Computed values

crystal  space group  functional  remark  result
Sc₄AlSn  No. 187  PBE  -  magnetic moment per atom 0.23 μ_B/atom
NaGd(CO₃)₂  No. 26  r²SCAN  the magnetic order is undecided  magnetic moment per atom 0.00 μ_B/atom
Ca₃CoFe₈O₁₆  No. 160  r²SCAN  -  largest atom-resolved magnetic moment 3.88 Bohr magnetons; μ_0M_s 0.00 T; E(lowest non-FM order) − E(FM) -65 meV per magnetic atom
FLiBe (Li₂BeF₄)  No. 227  G0W0 with the Bethe-Salpeter equation (from r2SCAN)  -  calculated optical energy gap from BSE on top of G0W0 12.78 eV; G0W0-BSE energy of the first direct exciton 12.78 eV; calculated exciton binding energy included in the optical gap 1.94 eV